{"compound": "a-InGaZnO4 obtained at a quenching rate of 270 K ps⁻¹", "system": "O atom (bonded to 1 In and 2 Ga; to 1 In, 2 Ga and 1 Zn without the defect; 2.37 Å from the defect) at interstitial H (charge -1; as a hydroxyl; nearest metals Ga at 2.3 Å, Ga at 2.3 Å, Zn at 2.4 Å, Zn at 2.5 Å and In at 3.2 Å)", "method": "LAK on r2SCAN geometries", "remark": "such values missed their lab check; a learned potential made the glass; metals trap two of the electrons, and in HSE06 such forms are almost never as stable as charge +1; includes a lasting rearrangement of the glass", "¹⁷O C_Q [MHz]": 3.33}